[PBEsol] hcp Ni, (10-10) surface plane, d_slab = 8.5 Å: average nearest-neighbor distance ⟨dNN⟩ = 2.399 Å, separation of the film's two opposite outermost atomic planes = 6.826 Å, smallest interatomic separation = 2.377 Å
[PBE] ordered Hf0.5Ti0.5O2 in P2_1/m, (010) surface plane, d_slab = 3.6 Å: average nearest-neighbor distance ⟨dNN⟩ = 1.875 Å, separation of the film's two opposite outermost atomic planes = 2.578 Å, smallest interatomic separation = 1.807 Å
[PBE] Al2O3, film, in (100) orientation,, ≈12 Å thick, Al → Ga substitution at the outermost Al sites: average nearest-neighbor distance ⟨dNN⟩ = 1.810 Å, out-of-plane distance between the outermost atoms = 9.865 Å, nearest-neighbour distance from a substitution site to the rest of the slab = 1.942 Å
[PBE] Cr3B4 in Immm, (100) surface plane, d_slab = 4.4 Å (remark: doubtful): average nearest-neighbor distance ⟨dNN⟩ = 1.901 Å, separation of the film's two opposite outermost atomic planes = 3.142 Å, smallest interatomic separation = 1.704 Å